Computed values

compound; system; theory; remark; lowest removal energy found among the sites, with any ligands supplied by the surface [eV]
bare Si(100), with buckled dimers (p(2×2)); removal of one surface atom as Si(g), 1.18 nm² cell; RPBE//r2SCAN+rVV10; "not checked against measurements; an upper bound"; 5.56